{"compound": "amorphous HfO2 surface at a coverage of 6.7 OH per nm²", "system": "Cl atom (bonded to Hf of the surface) of reacted WCl6 (split into Cl5W (on Hf and O) and Cl (on Hf)), coverage 0.84 per nm²", "method": "PBEsol ΔSCF on r2SCAN+rVV10 geometries", "remark": "not checked against measurements; one small patch, and a learned potential made the glass; other products may be lower", "Cl 2p3/2 BE shift (reference: Cl attached to W in WCl6 vapor) [eV]": -3.06}